Simulation summary

At the r2SCAN level, Y4PtPSe2 (space group P2/m) shows an interband imaginary permittivity ε″ at 0.5 eV of 46, an interband imaginary permittivity ε″ at 0.75 eV of 26, an interband imaginary permittivity ε″ at 1 eV of 9.9, an interband imaginary permittivity ε″ at 1.25 eV of 5.8, an interband imaginary permittivity ε″ at 1.5 eV of 5.1 and an interband imaginary permittivity ε″ at 2 eV of 3.0.
According to r2SCAN, NpBeP (space group P6₃/mmc) has an interband imaginary permittivity ε″ at 3 eV of 9.5 and an interband imaginary permittivity ε″ at 5 eV of 10.